NaLuGeO4 (space group Pnma) | r2SCAN with spin–orbit coupling | spin splitting ΔE_VB: 0.00 meV | VB spin-splitting coefficient α: 0.00 eV Å | CB spin splitting: 0.00 meV | SOC-induced spin-splitting parameter α (conduction band): 0.00 eV Å
cesium copper titanium selenide (CsCuTiSe3) (space group P21/m) | r2SCAN with spin–orbit coupling | spin splitting ΔE_VB: 0.00 meV | VB spin-splitting coefficient α: 0.00 eV Å | CB spin splitting: 0.00 meV | SOC-induced spin-splitting parameter α (conduction band): 0.00 eV Å
TlBH4 (space group Imm2) | r2SCAN with spin–orbit coupling | spin splitting ΔE_VB: 0.00 meV | CB spin splitting: 380 meV
LiTi(CO3)(PO4) (space group P21) | r2SCAN with spin–orbit coupling | spin splitting ΔE_VB: 1 meV | CB spin splitting: 1 meV
indium telluride (In2Te3) (space group I41md) | r2SCAN with spin–orbit coupling | spin splitting ΔE_VB: 0.00 meV | CB spin splitting: 0.00 meV | SOC-induced spin-splitting parameter α (conduction band): 0.16 eV Å
YAlGeO5 (space group C2/c) | r2SCAN with spin–orbit coupling | spin splitting ΔE_VB: 0.00 meV | VB spin-splitting coefficient α: 0.00 eV Å | CB spin splitting: 0.00 meV | SOC-induced spin-splitting parameter α (conduction band): 0.00 eV Å
lutetium oxide (Lu2O3) (space group R-3c) | r2SCAN with spin–orbit coupling | spin splitting ΔE_VB: 0.00 meV | VB spin-splitting coefficient α: 0.00 eV Å | CB spin splitting: 0.00 meV | SOC-induced spin-splitting parameter α (conduction band): 0.00 eV Å
potassium rhenium sulfide (K2Re3S6) (space group C2/c) | r2SCAN with spin–orbit coupling | spin splitting ΔE_VB: 0.00 meV | VB spin-splitting coefficient α: 0.00 eV Å | CB spin splitting: 0.00 meV | SOC-induced spin-splitting parameter α (conduction band): 0.00 eV Å